First-principles data

According to DFT-r2SCAN, the (110) surface of NdCrB4 (Pbam) has a work function of 3.09 eV.
At the DFT-r2SCAN level, the (001) face of tetragonal Tb5 Tl3 (No. 140) shows a work function of 3.35 eV.
At the DFT-PBEsol level, the (103) face of tetragonal Ge2 La1 Nb2 (No. 139) shows a work function of 3.46 eV.
According to r²SCAN+D4, the (101̄2) face of trigonal Ge1 Si1 Te3 (No. 162) has a work function of 4.83 eV.